Calculated properties

compound & space group & system & method & isotropic part of the surface stress tensor (positive for tension) [N/m] \\
\hline
orthorhombic LaTiO3 & Pnma & (100) surface, terminated by 2 O, with La beneath & r2SCAN & 2.4 \\
Ti3Mn2In & P4/mmm & (100) surface, terminated by a half-occupied layer of Ti, with Mn2In beneath & r2SCAN & 2.7 \\
In2Te3 & Imm2 & (010) surface, In-terminated, with Te beneath & r2SCAN+rVV10 & 0.4 \\
Ba2Ti3O8 & C2/m & (100) surface, Ba-terminated, with O beneath & r2SCAN & 0.4 \\